Simulation summary

Y4S3 (R-3m) by r2SCAN+rVV10 => shortest Y–S bond length 2.70 Å
TiCuGeSi (P4/nmm) by r²SCAN => shortest Cu–Ge bond length 2.46 Å, shortest Si–Si bond length 2.55 Å, shortest Ti–Ge bond length 2.65 Å